With r²SCAN+D3(BJ)-ATM, we obtain for Ga3In3Sb2As3P (Cm) an energy of mixing from In3Ga3Sb2P4 and In3Ga3Sb2As4 in the Cm structure of 4.742 meV/atom.